Calculated properties

crystal & symmetry & functional & calculated lowest direct bandgap [eV] & bandgap calculated with spin–orbit coupling (SOC) [eV] & calculated lowest direct bandgap including spin-orbit interaction [eV] \\
\hline
Sr2Zn2Sb2O & P63/mmc & HSE & 1.73 & 0.92 & 1.50 \\
AcBO3 & Pnma & HSE & 6.65 & 6.63 & 6.63 \\